First-principles data

[HSE06 on r²SCAN+rVV10 geometries] Ga2S3 monolayer in the α-In2Se3 structural family, at +4% biaxial strain, relaxed from a polar start, fourfold metal below and sixfold above (remark: not checked against measurements): 2D polarization Pz (+z upward, normal to the layers) = -13.51 pC/m, electric potential of the vacuum above relative to the vacuum below = -1.526 V